[PBE+D3(BJ)] wurtzite InAs(10-10) surface, 3.7-Å-thick slab: ionization potential = 5.0 eV [experiment: InAs (F-43m): ionisation energy 5.3 eV (photoemission threshold)]
[PBE+D3(BJ)] CdZnTe₂(11-20) surface in P3m1, 4.5-Å-thick slab: ionization potential = 5.6 eV
[DFT (PBE)] WS₂, two-dimensional crystal: ionization potential = 5.7 eV
[DFT-LDA] β-Si3N4 in P63/m, (0001) surface, 5.8 Å film: ionization potential = 6.5 eV
[DFT (r2SCAN)] cubic SrF₂(111) surface, 16.6-Å-thick slab: ionization potential = 8.1 eV [experiment: SrF2 (Fm-3m): ionisation energy 10.96 eV (printed as work function, Fermi energy plus half the gap)]
[DFT (PBE)] Ge₂Sn(10-11) surface in P-3m1, 3.5 Å film with H-terminated surfaces: ionization potential = 4.4 eV
[DFT (r2SCAN)] B2 RbBr(110) surface, 17.3-Å-thick slab: ionization potential = 5.5 eV
[DFT (PBEsol)] BiSbSeTe₂, two-dimensional crystal: ionization potential = 5.2 eV
[LDA+U] Sn₃V₂O₈ in C2, two-dimensional crystal, thickness 1 layer: ionization potential = 5.8 eV
[HSE06@PBE] NaBiS₂(100) surface in Fdd2, 9.9-Å-thick slab: ionization potential = 5.2 eV
[HSE06@PBE] Al₂TeSe in R3m, two-dimensional crystal, 4L (remark: doubtful): ionization potential = 5.6 eV
[PBE+D3(BJ)] HfZrS4 in C2/m, sheet, 2 layers: ionization potential = 6.3 eV
[DFT-LDA] MoPBr in P63mc, sheet, 1 layer (remark: doubtful): ionization potential = 3.7 eV
[DFT (r2SCAN)] α-quartz GeO₂(0001) surface in P3₂21, 11.4-Å-thick slab: ionization potential = 8.7 eV
[hybrid DFT (HSE06)] BAs in P63/mmc, sheet, 2 layers: ionization potential = 5.2 eV
[DFT (PBE)] A-type Y2O3 in P-3m1, (11-20) surface, 7.3 Å film: ionization potential = 4.4 eV